Calculated properties

RbKCl2 (R-3m), (11-20) surface, 4.5 Å film; PBEsol; avg. NN distance rNN 2.986 Å; height difference between the highest and lowest nuclei in the film 2.192 Å; shortest interatomic distance 2.950 Å
Sc3InO6 (Pc); SCAN; alloy formation enthalpy from the Pbcn parent compounds In2O3 and Sc2O3 9.967 meV atom⁻¹
ZrSn2S6, Sb substitutional on Sn in a sheet, 1 in 6; PET-OMat-S+D3(BJ) (machine-learned potential); ΔE_sub 0.85 eV
Sc3GaBAl3N8 (Pm); WC; average electron effective mass 0.32 m₀
CsGeBrCl2 (Cm); PET-OMat-S (machine-learned potential); formation energy per atom -1.44 eV/atom
Pd6GeSi2 (P31m), Au substituting for Pd (11-fold site), 1 in 18; PET-OMat-S (machine-learned potential); ΔE_sub 0.84 eV
Ni (Fm-3m); PBEsol; unit cell dimension a 3.463 Å; ρ_calc 9.389 g/cm^3; avg. NN distance rNN 2.449 Å; shortest interatomic distance 2.449 Å; vs lab value: a = 3.524 Å (fcc, 298 K), density = 8.9 g/cm³ (cubic, 293 K)
CoNiGe2 (010) (Pmc21), 17.6 Å film; PBEsol; electronic density of states near the Fermi level (within about 0.2 eV) 0.369 states/eV per atom